Computed values

Task: estimate the HSE06-D3(BJ)//r²SCAN+rVV10 result for tetrakis(dimethylamido)titanium adsorbed on a full inhibitor layer of bis(dimethylamino)dimethylsilane (bound by SiMe2(NMe2)2 + H* → SiC4H12N* + C2H7N; 2.1 per nm²), less one molecule per cell, on a-SiO$_{2}$ (4.1 OH/nm²) (1.45 nm² cell) (remark: not checked against measurements; one patch of a glass that a learned potential made; the reference layer relaxed to a lower form; the slab has a lower form).
Answer: molecular adsorption energy, E(surface + molecule) − E(surface) − E(molecule) -0.81 eV

Q: What does DD-PBE0 give for an O vacancy in amorphous InGaZnO4 (cooled at 270 K/ps) (mean over sites, Fermi level at the conduction band minimum, against ½O2) (remark: a learned potential made the glass; not checked against measurements; some of its traps are shallow in r2SCAN, and may ionise in a larger cell)?
A: The energy of formation for charge state 0 is 3.54 eV.

Q: What does r²SCAN on HSE06 geometries give for an yttrium-on-hafnium substitution (YHf) in monoclinic HfO$_{2}$ (charge 0, spin 1/2, about C1 symmetry, nucleus: O with 3 Hf at 2.04 to 2.16 Å, 2.74 Å from the atom with the most spin) (remark: a lower, rearranged state exists; in a test radical the isotropic part was over 25% off the all-electron value)?
A: The ¹⁷O Fermi contact term is -14.7 MHz and the oxygen-17 anisotropic hyperfine constant b, defined by A∥ = a + 2b is -14.1 MHz.

Q: What does DFT (PBEsol) give for an isolated Mo atom adsorbed at the B-type ledge of Ru(0001) (triangular microfacet geometry) (remark: the same calculation in r2SCAN+rVV10 missed its lab check on barriers)?
A: The upper-terrace diffusion barrier (hopping) is 0.587 eV, the hop barrier for an adatom attached at the step's foot, moving along the step is 0.744 eV, the interlayer hopping barrier E$_{a}$, upper step edge → lower terrace is 0.999 eV, the Ehrlich–Schwöbel barrier via hopping (saddle-point energy at the step minus that on the terrace) is 0.618 eV, the energy barrier for an adatom at the upper step edge to descend by exchange with a step-edge atom is 0.542 eV and the Ehrlich–Schwoebel barrier for exchange (step-descent saddle energy minus terrace saddle energy) is 0.162 eV.

Q: What does r2SCAN meta-GGA give for a Ga atom (bonded to 4 O; 3.88 Å from the defect) at an O vacancy (charge +2; the missing O was bonded to 1 In, 1 Ga and 2 Zn; nearest metals In at 2.4 Å, Zn at 2.5 Å, Zn at 2.8 Å, Ga at 3.0 Å and Ga at 3.3 Å) in amorphous In-Ga-Zn-O (In:Ga:Zn = 1:3:2) (remark: such values missed their lab check; a learned potential made the glass)?
A: The ⁷¹Ga quadrupolar coupling constant C_Q is 19.4 MHz and the quadrupole asymmetry parameter η is 0.55.

Task: estimate the LAK + Landauer transport result for the Σ59 (553)[1-10] symmetric tilt grain boundary in fluorite NiSi2 (remark: the same calculation in r2SCAN missed its lab check on pure metals' clean boundaries).
Answer: RA product 3.87 fΩ m², average electron reflection coefficient 67.8 % and area-normalised Landauer conductance, G/A 0.1754 ×10¹⁵ S/m²

Task: estimate the transition-state theory on r²SCAN+rVV10 result for the reaction [C2H3O2]* + MoO2Cl2 → Cl* + [C2H3O2]MoO2Cl* at a full inhibitor layer of acetic acid (bound by AcOH → C2H3O2* + ½ H2; 6.8 per nm²), less one molecule per cell, on bare Co(0001) slab (1.47 nm² cell, gas at 10 Pa) (remark: not checked against measurements; a lower path may exist; from a constrained structure, not a true saddle; the top may be a constrained point on the way into the layer; with estimated vibrations).
Answer: log10(A / s⁻¹) for the reaction from the adsorbed state at 400 °C 13.0 and log10(k/s⁻¹) from the adsorbed state at 400 °C 5.2

Task: estimate the RPBE//r²SCAN+rVV10 result for the reaction GeH3C4H9(g) → GeH2C4H9* + H* (dissociative adsorption) at two bonded surface atoms (bare Si and bare Si) on otherwise H-covered Si(110) (1.25 nm² cell) (remark: r2SCAN+rVV10 missed its lab check on barriers).
Answer: energy barrier measured from the adsorbed state 0.41 eV, apparent barrier referenced to separated reactants 0.61 eV and overall barrier height, largest energy difference between any state and a later, higher one 0.61 eV

Task: estimate the r²SCAN+rVV10//rev-vdW-DF2 result for cyclo[C(CH$_{2}$CH$_{3}$)(SiH)CHCHCHCH]* → cyclo[C(CH$_{2}$CH$_{3}$)(Si)CHCHCHCH]* + H* on Ru/Si-terminated CsCl-type RuSi(110) (remark: not checked against measurements).
Answer: reaction energy relative to isolated adsorbed species, without coadsorbate interactions 0.34 eV

Task: estimate the ωB97M-V without VV10//ωB97X-D3(BJ) result for gaseous SbFBr2 (name: dibromofluoroantimony) (remark: not checked against measurements).
Answer: mean static electronic polarisability 12.5 Å^3

Task: estimate the LAK + Boltzmann transport with a constant mean free path result for intermetallic LuCuSn (#194) (r2SCAN structure) (remark: the same calculation in r2SCAN missed its lab check; the mean Hall coefficient's sign depends on the scattering that is assumed).
Answer: low-field ordinary Hall constant at 295 K for a field applied along the a direction (positive if hole-like) -0.833 ×10⁻¹⁰ m³/C, low-field ordinary Hall coefficient R$_{H}$ at 295 K for B ∥ c -1.14 ×10⁻¹⁰ m³/C and orientationally averaged weak-field ordinary Hall coefficient at 295 K -0.936 ×10⁻¹⁰ m³/C

Q: What does transition-state theory on optB88-vdW//r²SCAN+rVV10 give for the reaction C3H7O* + H2 → iPrOH + H* at a full inhibitor layer of isopropanol (bound by iPrOH + OH* → C3H7O* + H2O; 3.6 per nm²) on a-Al$_{2}$O$_{3}$ (7.2 OH/nm²) (1.11 nm² cell, gas at 10 Pa) (remark: r2SCAN+rVV10 missed its lab check on layers' densities and losses; one patch of a glass that a learned potential made; the slab has a lower form)?
A: The Arrhenius activation energy of the surface reaction starting from the adsorbed state at 250 °C is 1.67 eV, the log10(k/s⁻¹) from the adsorbed state at 250 °C is -4.4, the log10(k_−1/s⁻¹) for the reverse step at 250 °C is 13.0, the Arrhenius activation energy for desorption of the gaseous product at 250 °C is 0.95 eV, the log10 of the rate coefficient for desorption of the gaseous product in s⁻¹ at 250 °C is 9.0 and the lg of the reactive collision probability at the surface at 250 °C is -22.1.

Q: What does HSE06 on r²SCAN+rVV10 geometries give for layered hexagonal GaN doped with 50 cat% Y, held flat (stress-free, one quasi-random Ga24Y24N48 cell) (remark: not checked against measurements)?
A: The valence band offset relative to the wurtzite phase (anion-aligned) is 0.57 eV and the lowest unoccupied level relative to that of the wurtzite phase, aligned at the anions is -0.16 eV.

Q: What does optB88-vdW//rev-vdW-DF2 give for the reaction Mo(C$_{2}$H$_{5}$)Cl$_{3}$* + H* → MoCl$_{3}$* + C$_{2}$H$_{6}$* on the Mo(110) surface (remark: the same calculation in rev-vdW-DF2 missed its lab check; a bond is so stretched that an adsorbate may be little more than its pieces; further bonds break past the saddle)?
A: The E$_{a}$ relative to separately adsorbed reactants is 1.01 eV.

Task: estimate the RPBE result for an ordered alloy with Ga on 1 of 6 Al sites in aluminum nitride (AlN) (#186) (wurtzite structure, neutral Al5GaN6 cell of symmetry P31m, in tension along [0001], other stresses relaxed) (remark: not checked against measurements; earlier instabilities weren't tested).
Answer: ideal tensile strength (first maximum of the true stress) 33.6 GPa, critical engineering strain ε$_{c}$ at peak tensile stress 14.1 % and Δσ$_{ideal}$/σ$_{ideal}$(pure host) -5.4 %

Task: estimate the transition-state theory on rev-vdW-DF2//r²SCAN+rVV10 (no better than guessing on published processes) result for the initial uptake of bis(ethylcyclopentadienyl)ruthenium after the inhibitor 1,3-dimethylimidazol-2-ylidene (100 Pa; a layer with a one-molecule gap in each cell wherever it stays) on clean Ru(0001) vs. methylated amorphous SiO$_{2}$ as a proxy for SiOCH, with Si-CH$_{3}$ and OH densities of 2.8 and 1.4 nm⁻² (precursor at 10 Pa) (remark: this method missed its lab check on sticking probabilities; first steps on ideal surfaces, not a film's selectivity; one patch of a glass that a learned potential made; the limits are for a further step that takes 1 s or no time; the slab may have a lower form; this approach missed its lab check on selectivity; uptake on Ru(0001) is rough; uptake on SiOCH may be too high).
Answer: lower bound on the orders of magnitude by which uptake is faster on Ru(0001) than on SiOCH at 150 °C 11.9 and upper limit of the common logarithm of the uptake rate on Ru(0001) divided by that on SiOCH, 150 °C 14.9

Task: estimate the r2SCAN meta-GGA result for migration of the boron interstitial in 4H-CSi (path: the lowest for long-range travel within one plane, charge +3) (remark: a rival form or path lies close; not checked against measurements).
Answer: migration volume (positive if pressure raises the barrier) 3.9 Å^3, biaxial strain sensitivity of the activation energy for migration, (001) plane, tension positive -62 meV/%, lowest (signed) strain coefficient of the migration energy among orientations, under uniaxial tension along [100] -54 meV/% and upper limit over orientations of the slope of hopping barrier versus tensile strain, uniaxial loading along [100] 33 meV/%

Q: What does HSE06 hybrid DFT give for a substitutional H on an O site in amorphous indium gallium oxide (In/Ga = 1/2) (mean over 3 sites with 1 In + 3 Ga around the site) (remark: a learned potential made the glass; not checked against measurements; leaves out levels buried in the valence band; some of its traps are shallow in r2SCAN, and may ionise in a larger cell)?
A: The filled Kohn-Sham defect level relative to the conduction band minimum, charge -1 is -1.19 eV.